Compound & Space group & Case & Method & Remark & Result \\
\hline
GeKS4Y(10-1) slab & P2_1, no. 4 & outermost layer Y, subsurface S & r2SCAN+rVV10 & - & Δz of surface Y (positive away from the slab center) -0.46 Å \\
HfPdGe & P2$_{1}$/m, No. 11 & (001) facet, Pd termination above Ge and Hf & r2SCAN & - & Δz of surface Pd (positive away from the slab center) -0.19 Å \\
ScMn$_{2}$BC & Cmcm, No. 63 & (112) facet, Mn termination above B & r2SCAN & - & Δz of surface Mn (positive away from the slab center) 0.06 Å \\
Sm$_{3}$Ir$_{2}$Si$_{2}$ & Cmcm, No. 63 & (100) facet, Sm$_{3}$Ir$_{2}$Si$_{2}$ termination above Sm$_{3}$Ir$_{2}$Si$_{2}$ & r2SCAN & - & Δz of surface Sm (positive away from the slab center) 0.14 Å; Δz of surface Si (positive away from the slab center) -0.04 Å \\
Sr$_{7}$Bi$_{3}$O$_{2}$ & I4/mmm, No. 139 & (103) facet, half a layer of Bi termination above Sr & r2SCAN+rVV10 & - & Δz of surface Bi (positive away from the slab center) -0.19 Å \\
zeolite Li-A(BW) (LiAlSiO$_{4}$·H$_{2}$O) & - & (100) facet, O termination above H2O & r2SCAN & - & Δz of surface O (positive away from the slab center) -0.01 Å \\
orthorhombic Pt$_{3}$Si & - & (100) facet, 2 Pt termination above Si, 2 Pt and Si & r2SCAN & - & Δz of surface Pt (positive away from the slab center) -0.24 Å \\
Ta$_{4}$WMn & P4/mmm, No. 123 & (001) facet, half a layer of Mn termination above Ta & r2SCAN & - & Δz of surface Mn (positive away from the slab center) -0.34 Å \\
inverse spinel nickel gallate & Imma, No. 74 & (110) facet, half a layer of Ga termination above NiGaO$_{4}$ & r2SCAN+U & - & Δz of surface Ga (positive away from the slab center) -0.89 Å \\
V3PN & Cmcm & (130) surface, ending in P over V & r2SCAN & - & Δz of surface P (positive away from the slab center) 0.09 Å \\
CaIrSn2 & Cmcm & (100) surface, ending in CaIrSn2 over CaIrSn2 & r2SCAN & - & Δz of surface Ca (positive away from the slab center) 0.04 Å; Δz of surface Ir (positive away from the slab center) -0.19 Å; Δz of surface Sn (positive away from the slab center) 0.14 Å \\
silver indium diselenide & P3m1, No. 156 & (11$\bar{2}$0) facet, AgInSe$_{2}$ termination above AgInSe$_{2}$ & r2SCAN+rVV10 & - & Δz of surface Ag (positive away from the slab center) -0.79 Å; Δz of surface In (positive away from the slab center) -0.57 Å \\
ordered Hg$_{0.5}$Cd$_{0.5}$S & Pmn2$_{1}$, No. 31 & (100) facet, HgCdS$_{2}$ termination above HgCdS$_{2}$ & r2SCAN+rVV10 & - & Δz of surface Hg (positive away from the slab center) -0.20 Å; Δz of surface Cd (positive away from the slab center) -0.59 Å; Δz of surface S (positive away from the slab center) 0.10 Å \\
PrRh3C & Pm-3m & (110) surface, ending in half a plane of Rh over PrRhC & r2SCAN & - & Δz of surface Rh (positive away from the slab center) -0.26 Å \\
In$_{2}$AlN$_{3}$ & Cmc2$_{1}$, No. 36 & (100) facet, In termination above N & r2SCAN & - & Δz of surface In (positive away from the slab center) -0.15 Å \\
ScZr2 & Cmcm & (110) surface, ending in ScZr over 2 Zr & r2SCAN & - & Δz of surface Sc (positive away from the slab center) -0.02 Å; Δz of surface Zr (positive away from the slab center) -0.11 Å \\
potassium fluoroberyllate & Pnma, No. 62 & (001) facet, K termination above 2 F & r2SCAN & - & Δz of surface K (positive away from the slab center) -0.11 Å \\
Na$_{3}$Ca$_{3}$AlP$_{4}$ & P6$_{3}$mc, No. 186 & (10$\bar{1}$0) facet, Ca termination above 2 Na & r2SCAN & - & Δz of surface Ca (positive away from the slab center) -0.27 Å \\
TiGeSi & C2/c & (010) surface, ending in Ge over Ti & r2SCAN & - & Δz of surface Ge (positive away from the slab center) -0.09 Å \\
ScPdZn & Cmcm, No. 63 & (010) facet, half a layer of Zn termination above Pd & r2SCAN & - & Δz of surface Zn (positive away from the slab center) -0.12 Å \\
Sr$_{5}$Cu$_{2}$O$_{8}$ & I4/mmm, No. 139 & (110) facet, half a layer of Sr termination above 4 O & r2SCAN & The ionisation energy lies outside the usual range, so it may be wrong & Δz of surface Sr (positive away from the slab center) -0.42 Å \\
HoPdGa & Pnma, No. 62 & (001) facet, Ho termination above Pd & r2SCAN & - & Δz of surface Ho (positive away from the slab center) -0.26 Å \\
La$_{4}$HfN$_{5}$ & I4, No. 79 & (130) facet, N termination above La$_{4}$HfN$_{3}$ & r2SCAN & - & Δz of surface N (positive away from the slab center) -0.33 Å \\
EuAl2Ge2 & P-3m1 & (0001) surface, ending in half a plane of Eu over Ge & r2SCAN & - & Δz of surface Eu (positive away from the slab center) -0.26 Å \\
B2 YZn & - & (111) facet, half a layer of Zn termination above Y & r2SCAN & - & Δz of surface Zn (positive away from the slab center) -0.37 Å \\
V2S3 & P21/m & (10-1) surface, ending in S over S and V & r2SCAN & - & Δz of surface S (positive away from the slab center) -0.01 Å \\
rubidium hexachlorostannate & Fm$\bar{3}$m, No. 225 & (110) facet, 2 Cl termination above Rb$_{2}$SnCl$_{2}$ & r2SCAN+rVV10 & - & Δz of surface Cl (positive away from the slab center) -0.05 Å \\
magnesium ferrite & Cmcm, No. 63 & (130) facet, O termination above Mg & r2SCAN+U & - & Δz of surface O (positive away from the slab center) 0.02 Å \\
MnAlCrO$_{4}$ spinel & Imma, No. 74 & (110) facet, half a layer of Mn termination above 2 O & r2SCAN+U & - & Δz of surface Mn (positive away from the slab center) -0.61 Å \\
half-Heusler yttrium palladium bismuthide & - & (110) facet, YPdBi termination above YPdBi & r2SCAN & - & Δz of surface Y (positive away from the slab center) -0.12 Å; Δz of surface Pd (positive away from the slab center) -0.15 Å; Δz of surface Bi (positive away from the slab center) 0.18 Å \\
C$_{4}$H$_{7}$N$_{8}$NaO$_{3}$ & P$\bar{1}$, No. 2 & (001) facet, O termination above NaH & r2SCAN+rVV10 & - & Δz of surface O (positive away from the slab center) -0.06 Å \\
ordered Ga$_{0.5}$Al$_{0.5}$Sb & I$\bar{4}$2d, No. 122 & (001) facet, half a layer of Sb termination above GaAl & r2SCAN+rVV10 & - & Δz of surface Sb (positive away from the slab center) 0.10 Å \\